{"formula": "ZnCd2Se2S", "sg": "Cmc21", "xc": "an independent-particle absorption spectrum (r2SCAN+rVV10, shifted to G0W0's gap)", "photon energy at which the absorption coefficient reaches 1 μm⁻¹ [eV]": 2.31, "independent-particle birefringence Δn in the long-wavelength limit": 0.015, "polarization anisotropy of the absorption onset [eV]": 0.12, "zero-frequency IPA refractive index n(0)": 2.38, "independent-particle electronic dielectric constant": 5.66, "theoretical optical absorption edge minus bandgap [eV]": 0.06}
{"formula": "ferberite (iron tungstate)", "xc": "r2SCAN+U with independent particles and r2SCAN+U's gap, where absorption reaches 1 per μm", "remark": "by direct transitions alone, 0.27 eV above the indirect gap", "photon energy at which the absorption coefficient reaches 1 μm⁻¹ [eV]": 2.09}
{"formula": "HgCu2SiTeS3", "sg": "Cm", "case": "gap: own, wavelength: 589, thickness: 500", "xc": "r2SCAN with independent particles and r2SCANh's gap, where absorption reaches 1 per μm", "remark": "by direct transitions alone, 0.11 eV above the indirect gap", "photon energy at which the absorption coefficient reaches 1 μm⁻¹ [eV]": 1.25}
{"formula": "Ga8O5(BO4)(BO3)3", "sg": "Cm", "xc": "r2SCAN with independent particles and HSE06's gap, where absorption reaches 1 per μm", "remark": "1.05 eV above the gap", "photon energy at which the absorption coefficient reaches 1 μm⁻¹ [eV]": 5.87}